{"formula": "MoTi₂S₄Se₂", "sg": "#187", "case": "with the lattice vectors of W₂MoS₄Se₂", "xc": "r²SCAN+D3(BJ)", "remark": "without LO-TO splitting", "highest Γ-point phonon frequency [1/cm]": 442}